Computed values

Q: What does r2SCAN meta-GGA give for RhAsP (space group P21/c)?
A: The electron effective mass is 1.60 m_e.

Task: estimate the r2SCAN+U+rVV10 result for FeCrO2Br2 (space group Pmm2).
Answer: electron effective mass 2.30 m_e

Task: estimate the r2SCAN+rVV10 result for C16H48Si8 (space group P-1).
Answer: electron effective mass 16.00 m_e

Task: estimate the r2SCAN meta-GGA result for La2PH2I (space group P-3m1).
Answer: electron effective mass 0.53 m_e

Q: What does r2SCAN meta-GGA give for KCN (space group Cc)?
A: The electron effective mass is 0.93 m_e.

Q: What does r2SCAN meta-GGA give for Bi2SiO5 (space group C2/c)?
A: The electron effective mass is 0.97 m_e.

Q: What does r2SCAN+rVV10 give for C8H8HoNO9 (space group P-1)?
A: The electron effective mass is 17.00 m_e.

Q: What does r2SCAN+rVV10 give for C24H20N4O4 (space group P-1)?
A: The electron effective mass is 3.60 m_e.

Task: estimate the r2SCAN+rVV10 result for C5H4CaN2O5 (space group P21/c).
Answer: electron effective mass 2.90 m_e

Q: What does r2SCAN meta-GGA give for CmFeAsO (space group P4/nmm)?
A: The electron effective mass is 2.30 m_e.

Task: estimate the r2SCAN+rVV10 result for RbCaAlS3 (space group Cmcm).
Answer: electron effective mass 0.49 m_e

Q: What does r2SCAN+rVV10 give for C4H10Cl4NbS2 (space group P21)?
A: The electron effective mass is 33.00 m_e.

Task: estimate the r2SCAN+U result for BaSr2CrO5 (space group I4/mcm).
Answer: electron effective mass 2.90 m_e

Task: estimate the r2SCAN+U result for Ra2AcUO6 (space group Fm-3m).
Answer: electron effective mass 0.45 m_e

Task: estimate the r2SCAN meta-GGA result for NaMgCuH4 (space group P21/m).
Answer: electron effective mass 0.57 m_e

Q: What does r2SCAN meta-GGA give for Na2CaZn2S4 (space group C2/m)?
A: The electron effective mass is 0.30 m_e.

Task: estimate the r2SCAN+rVV10 result for C4H14Cl2N2O (space group C2/c).
Answer: electron effective mass 0.75 m_e

Task: estimate the r2SCAN meta-GGA result for YBiCu2O2Se2 (space group P4mm).
Answer: electron effective mass 0.23 m_e

Q: What does r2SCAN+rVV10 give for Sr2CaP4 (space group Fdd2)?
A: The electron effective mass is 0.56 m_e.

Task: estimate the r2SCAN+U result for CsMn2F6 (space group Imma).
Answer: electron effective mass 0.96 m_e

Q: What does r2SCAN meta-GGA give for CdRhPuO6 (space group P-31c)?
A: The electron effective mass is 7.40 m_e.

Q: What does r2SCAN+rVV10 give for Ba2MgHfSe5 (space group Cmc21)?
A: The electron effective mass is 0.50 m_e.

Q: What does r2SCAN meta-GGA give for NbN (space group I41md)?
A: The electron effective mass is 0.53 m_e.

Task: estimate the r2SCAN meta-GGA result for GaGeV8S16 (space group P-4m2).
Answer: electron effective mass 4.30 m_e